First-principles data

Crystal	Symmetry	System	Method	Remark	Result
gaseous SbFBr	-	name: bromofluoroantimony	ωB97X-D3(BJ)	-	harmonic vibrational wavenumber (mode 1 of 3, in increasing order) 151 cm⁻¹; harmonic vibrational wavenumber (mode 2 of 3, in increasing order) 280 cm⁻¹; harmonic vibrational wavenumber (mode 3 of 3, in increasing order) 625 cm⁻¹
m-HfO₂	-	Hf-site In (In_Hf), charge 0, spin 1/2, about C1 symmetry, nucleus: In with 7 O at 2.09 to 2.49 Å, part of the defect, 2.49 Å from the atom with the most spin	PBEsol on HSE06 geometries	a lower, rearranged state exists	quadrupolar coupling constant CQ of ¹¹⁵In 151 MHz; net spin within the atom's Voronoi cell 0.003 electrons
amorphous Sc2O3	-	reaction Sc-O + H2O → Sc-OH + H-O of one molecule with one Sc-O bond, at one 2.02 Å bond picked for a low transition state, with the attacked Sc bonded to 6 O, and the leaving O to 3 Sc at angles of 98° and 123° to the bond	transition-state theory on r2SCAN+rVV10	not checked against measurements; a learned potential made the glass; other bonds change too; the search is unsure in glasses with a metal; the attacked bond doesn't fully break; no tunnelling or back reaction	log₁₀ k (k in s⁻¹, from the reactant complex, 400 °C) 12.7; common logarithm of the rate per bond in s⁻¹ at sorption equilibrium with 1 bar of gas at 400 °C 5.4; log₁₀ k (k in s⁻¹, from the reactant complex, 900 °C) 12.8; common logarithm of the rate per bond in s⁻¹ at sorption equilibrium with 1 bar of gas at 900 °C 5.0
clean RuAl(110) surface	-	surface Al atom (bonded to 6 Ru and 3 Al, and to O of the adsorbate; level with the adsorbate-free surface's top heavy atom; one of 2 alike) beside reacted SiMe3(OMe) (split into C3H9OSi (on Al and Ru) and CH3 (on Al and Ru)), coverage 1.00 per nm²	PBEsol ΔSCF on r2SCAN+rVV10 geometries	its lab check passed, but had no case like this; other products may be lower	Al 2p3/2 binding energy shift relative to the substrate peak 0.61 eV
α-Al2O3	R-3c	interstitial Si, charge +4, no free-carrier scattering, 1e20 defects/cm³	r2SCAN + T-matrix and Boltzmann transport	this method missed its lab check on dopants that give free carriers; the defect's scattering is probably a little low	average rate of phonon scattering by defects at 2 THz from bond-stiffness changes alone 2.7 ns⁻¹; average rate of phonon scattering by defects at 3 THz from bond-stiffness changes alone 14 ns⁻¹; average rate of phonon scattering by defects at 4 THz from bond-stiffness changes alone 43 ns⁻¹; average rate of phonon scattering by defects at 6 THz from bond-stiffness changes alone 290 ns⁻¹; average rate of phonon scattering by defects at 8 THz from bond-stiffness changes alone 260 ns⁻¹; average rate of phonon scattering by defects at 12 THz from bond-stiffness changes alone 280 ns⁻¹
the reaction cyclo[C(CH3)(SiCl3)CHCHCHCH]* → cyclo[C(CH3)(SiCl2)CHCHCHCH]* + Cl* on Si-terminated PtSi(011) (axes b < a < c)	-	-	optB88-vdW//rev-vdW-DF2	the same calculation in rev-vdW-DF2 missed its lab check	activation energy (Ea) relative to the adsorbed reactant state 1.22 eV; energy of the activated complex relative to the reactant in the gas phase -0.60 eV
SiO₂ glass with six Si atoms per OH group (represented by Si₃₆O₇₅H₆)	-	one CO molecule, at one cell's lowest site, centred 2.81 Å from the nearest atom of the undisturbed glass, closest contact C to H 2.15 Å, at rest	r2SCAN+rVV10	the glass is a bond-switching model	highest harmonic vibrational wavenumber of the guest in the rigid glass 2210 cm⁻¹; harmonic vibrational frequency of the guest's 2nd highest mode with the glass atoms frozen 180 cm⁻¹; 3rd highest guest harmonic frequency in the frozen-host approximation 180 cm⁻¹; 4th highest harmonic frequency of the guest (host atoms fixed) 140 cm⁻¹; 5th highest harmonic frequency of the guest (host atoms fixed) 90 cm⁻¹; 6th highest harmonic frequency of the guest (host atoms fixed) 70 cm⁻¹
zinc blende SiGe	-	Si-site S (S_Si), an ordered alloy, net spin 0 μB at charge +2 and 1 μB at charge +1	HISS	this method missed its lab check	transition level ε(2+/+) measured from the VBM 0.65 eV; transition level ε(2+/+) measured down from the CBM 0.70 eV
gaseous MoOCl3	-	name: trichlorooxomolybdenum	ωB97M-V without VV10//ωB97X-D3(BJ)	not checked against measurements	rotationally averaged electronic polarisability in the static limit 12.9 Å3
the gas-phase dissociation TiCl(NMe2) → TiCl + NMe2	-	-	B2GP-PLYP-D3(BJ)//ωB97X-D3(BJ)	not checked against measurements	0 K bond dissociation energy 3.63 eV
zinc-blende InP	F-43m	Te on P's site, charge +1, no free-carrier scattering, 1e20 defects/cm³	PBEsol (partly with r2SCAN force constants) + T-matrix and Boltzmann transport	the same calculation in r2SCAN missed its lab check on dopants that give free carriers; the defect's scattering is probably a little low	κL (300 K, defect IFC perturbation only) 29.4 W/m·K
a-Ga₂O₃	-	Ga atom (bonded to 5 O at 1.88 to 2.00 Å), defect-free, quenched sample 4	r2SCAN with semicore states	such values missed their lab check; a learned potential made the glass	NQCC C_Q for Ga-71 18.8 MHz
amorphous In-Ga-Zn oxide (In:Ga:Zn = 1:3:2)	-	Ga atom (neighbours O at 1.83, 1.86, 1.88 and 1.93 Å; nearest metal Zn at 2.79 Å; 3.61 Å from the defect) at interstitial H (charge 0; as H on metal; nearest metals Zn at 1.7 Å, Ga at 2.8 Å, Ga at 2.8 Å, Zn at 3.0 Å and Zn at 3.1 Å)	HSE06 on r2SCAN geometries	a learned potential made the glass; the structure isn't a minimum in HSE06; this method's Ga and In couplings were 30 to 70% too small in two measured radicals; the isotropic part lacks core polarization; this form is never the stable one in HSE06	Fermi contact term of the ⁶⁹Ga nucleus -26.6 MHz; smallest-magnitude principal value of the ⁶⁹Ga hyperfine tensor -24.9 MHz; principal value of A(⁶⁹Ga) with the second-largest magnitude -27.0 MHz; principal ⁶⁹Ga HFCC (largest in magnitude) -28.0 MHz
Zr-substituted wurtzite AlN (cation-site fraction 6.25%) with compensating cation vacancies (cation-site fraction 2.08%)	-	(0001) film at +2% biaxial strain, one quasi-random Al44Zr3N48 cell	r2SCAN+rVV10	not checked against measurements	κ⊥ (static, perpendicular to c, fixed strain) 8.69; clamped static relative permittivity along the c axis 12.12
interstitial O₂ in a-InGaZnO with In:Ga:Zn = 10:1:1	-	at a site beside a void where it rests at charge 0 as a triplet O2 molecule, with O bonded to In at 2.64 Å, and O bonded to no metal	r²SCAN	a learned potential made the glass; not checked against measurements, and a related check on crystals missed; one site in one model	transition level ε(0/-) measured down from the CBM 0.28 eV
gas-phase dissociative electron attachment e⁻ + SiMe(OH) → Si(OH)⁻ + CH3	-	-	PBE0-D3(BJ)//ωB97X-D3(BJ)	not checked against measurements	thermochemical threshold at 0 K 2.56 eV